According to HISS, O interstitial near the amorphous HfO₂/amorphous InGa₃Zn₂O₈ interface (0.1 Å from interface 2 on the a-HfO₂ side, q = +2: 1 In + 2 O neighbours, q = -2: 2 Ga + 1 In + 1 Zn neighbours) (remark: one site in one model; the defect moves or rebonds away from this site; the same calculation in HSE06 missed its lab check) has an effective correlation energy U_eff at charge state -1 of -1.53 eV.

At the PW6B95-D3(BJ)//ωB97X-D3(BJ) level, the gas-phase protolysis Al(CH3CH(CH3)O)(CH3)(OH) + H2O → Al(CH3CH(CH3)O)(OH)2 + CH4 shows a molar reaction enthalpy Δ_rH at T = 298 K of -132.4 kJ/mol.

At the r2SCAN+rVV10 level, a Cl atom (bonded to W, and to Ti of the surface; Cl-W 2.56 Å, Cl-surface Ti 2.45 Å) of intact adsorbed WOCl4 on pristine TiN(100) (surface concentration Γ = 0.86 nm⁻²) shows a vertical distance above the highest heavy atom of the adsorbate-free surface of 2.4 Å.

According to r2SCAN-D4//ωB97X-D3(BJ), the gas-phase protolysis RuOClF3 + HCl → RuOCl2F2 + HF (remark: the same calculation in ωB97M-V missed its lab check on activation energies) has a singlet TS enthalpy relative to isolated reactants (T = 298 K) of 13.9 kJ/mol.